DFT results

HSE06 gives P in an interstitial position in cubic Mg3CdTe4 (P-43m, no. 215) (ordered alloy) a r_min(P–Cd), charge state q = +1 of 2.50 angstrom, a r_min(P–Te), charge state q = 0 of 2.42 angstrom and a r_min(P–Cd), charge state q = -1 of 2.48 angstrom.